According to r2SCAN+rVV10, a (11-23)-oriented W5N6 surface in P63/mcm, #193 has a surface energy of 3.1 J/m². At the r2SCAN+rVV10 level, CdBe3Se4 in I-42m shows an energy of formation of -0.8 eV per atom. According to r2SCAN+rVV10, Hf(BH4)2F2 in I-4, #82 has a volume of 11 Å³ per atom. At the r2SCAN level, Ba5Sb2O2 in Amm2 shows a density of 5.29 g/cm³, an energy above competing phases of 38 meV/atom and a cohesive energy of 4.30 eV/atom.